HSE06 hybrid DFT gives monoclinic Sn3Si5CGe7 (Cm) a density of electronic states g(E) within roughly 0.4 eV on either side of the Fermi level of 0.046 states/eV per atom.
MS-PBEl predicts that As replacing Ta (As_Ta) in tetragonal TaPd (P4/nmm) (substituted fraction x = 1/16) (remark: doubtful: it includes the strain energy of another functional's geometry) has a ΔE_sub of 0.37 eV.
HSE06 hybrid DFT predicts that Hf9In2Ga25 (Imm2) (middle pair) (remark: doubtful: it includes the strain energy of another functional's geometry) has a pair binding energy (negative = bound) of -0.055 eV.
DFT-LDA gives a neutral Zr antisite on the Pd site (Zr_Pd) in tetragonal Zr2PdS4 (I4_1/amd) (cell size N_atoms = 28) a maximum site-projected spin moment of 0.001 μ_B.
GAM gives the (001) surface of CaLaSi2 (Cmcm) (9.8 Å film) (remark: doubtful: it includes the strain energy of another functional's geometry) a specific surface energy of 0.94 J m⁻².
HSE06 hybrid DFT predicts that a neutral S-site vacancy (V_S) (site 5 of 7) in trigonal TiMo3S7Te (P3m1) (cell size N_atoms = 36) has a density of electronic states g(E) within roughly 0.4 eV on either side of the Fermi level of 0.190 states/eV per atom, a DOS spin polarization near EF of 30.46 %, a total magnetization of the cell of 1.875 μ_B and a maximum site-projected spin moment of 0.525 μ_B.
r2SCAN meta-GGA predicts that a neutral Bi antisite on the In site (Bi_In) (site 2 of 3) in monoclinic In5Sn2Bi4 (P2/m) (cell size N_atoms = 33) has a density of electronic states g(E) within roughly 0.4 eV on either side of the Fermi level of 0.471 states/eV per atom.
PET-OMat-S (machine-learned potential) gives Li replacing vanadium (Li_V) in L12 VIr3 (substituted fraction x = 1/8) a ΔE_sub of 1.35 eV.
r2SCAN meta-GGA predicts that orthorhombic MgCd2S3(010) (Cmc2_1) (7.1 Å thick film) has an electron affinity of 3.80 eV.
r2SCAN meta-GGA gives orthorhombic Sc2Co2Zn(100) (Immm) (5.9 Å thick film) a specific surface energy of 1.86 J m⁻².
r2SCAN+rVV10 gives rhombohedral LiCrSe2(11-20) (R-3m) (7.3 Å thick film) a specific surface energy of 0.99 J m⁻².
DFT-LDA predicts that Ga substituting for Si (next to 2 Ge and 2 Si) in Sn5Ge3Si4 (Pm) (1 in 8) has a ΔE_sub of -0.17 eV.